ZrTa3C4 (C2/m)
functional: r²SCAN
D<sub>calc</sub>: 12.29 g cm⁻³
E<sub>hull</sub> (compound itself excluded from the hull): 2 meV/atom
atomization energy per atom: 8.29 eV/atom
DOS at E<sub>F</sub>: 0.29 per eV per atom

calcium gold tin oxide Ca<sub>7</sub>AuSn<sub>16</sub>O<sub>32</sub> (Cm)
functional: r²SCAN
V/N: 15.3 A^3/atom

antifluorite beryllium carbide
functional: r2SCAN+rVV10
bulk modulus B: 208 GPa

Y<sub>2</sub>Si<sub>3</sub>O<sub>3</sub>N<sub>4</sub> melilite, H<sub>i</sub> center
functional: the study of a defect in DD-RSH-CAM (with r2SCAN+rVV10's lattice and size correction)
acceptor charge transition level (CTL) of the defect above E<sub>V</sub> in DD-RSH-CAM: 3.33 eV
DD-RSH-CAM energy separation between the deepest defect level and the nearer of the VBM and CBM: 1.70 eV
DD-RSH-CAM donor level of H<sub>i</sub> below the conduction band minimum: 1.70 eV
ΔE<sub>form</sub>(H_i, q = +1, E<sub>F</sub> = E<sub>VBM</sub>) from DD-RSH-CAM with a H<sub>2</sub>(g) reservoir: -1.86 eV

Te<sub>7</sub>O<sub>6</sub>F<sub>30</sub> (R-3)
functional: r2SCAN+rVV10
magnetic moment per atom: 0.00 μB per atom

sodium barium bismuth oxide NaBa<sub>3</sub>BiO<sub>6</sub> (R-3c)
functional: r²SCAN
STH level depth: 1.68 eV
self-trapped hole (STH) binding energy: 0.509 eV

Si<sub>28</sub>C<sub>3</sub>O (I-43m), no spin
functional: B3LYP
D<sub>calc</sub>: 2.43 g cm⁻³

ZrTe5 (Cmcm)
functional: r²SCAN
V/N: 35.8 A^3/atom

sodium manganese sulfide Na<sub>2</sub>Mn<sub>2</sub>S<sub>3</sub> (C2/c)
functional: HSE
calculated E<sub>g</sub>: 3.50 eV

Au<sub>3</sub>(BN<sub>4</sub>O<sub>12</sub>)(NO<sub>2</sub>)<sub>4</sub>(NO<sub>3</sub>)<sub>12</sub>(1 0 1) surface (P-1)
functional: r2SCAN+rVV10
remark: perhaps lowered by a distortion
surface energy σ: 0.16 J/m^2

BiOS (I4/mmm)
functional: the study of doping limits (r2SCAN+rVV10, against HSE06's band edges)
CBM energy minus n-type Fermi-level pinning energy: -0.39 eV
E<sub>pin</sub>(p-type) − E<sub>VBM</sub>: 0.10 eV

face-centered cubic lithium
functional: r²SCAN
D<sub>calc</sub>: 0.55 g cm⁻³
E<sub>hull</sub> (compound itself excluded from the hull): -1 meV/atom
atomization energy per atom: 1.58 eV/atom
DOS at E<sub>F</sub>: 0.47 per eV per atom
observed: density 0.5445 g/cm³ (ccp, 78 K); Li (Im-3m): cohesive energy 1.61 eV per atom (298 K)

CuInGeSe<sub>4</sub> (I-4)
functional: the study of doping limits (r2SCAN+rVV10, against HSE06's band edges)
CBM energy minus n-type Fermi-level pinning energy: 0.70 eV
E<sub>pin</sub>(p-type) − E<sub>VBM</sub>: 0.21 eV

rhombohedral Al4C3 (R-3m)
functional: r2SCAN's harmonic phonons
fixed-lattice zero-point renormalisation (ZPR) of the bandgap using r2SCAN phonons: -247 meV
ΔE<sub>g</sub>(300 K) at fixed lattice parameters with r2SCAN phonons: -302 meV

intermetallic Ba<sub>2</sub>InBi<sub>3</sub> (Pnma)
functional: r²SCAN
modulus of rigidity: 11 GPa
elastic modulus (E): 28 GPa

germanium-III
functional: the study of doping limits (r2SCAN, against HSE06's band edges)
CBM energy minus n-type Fermi-level pinning energy: -0.51 eV
E<sub>pin</sub>(p-type) − E<sub>VBM</sub>: -0.33 eV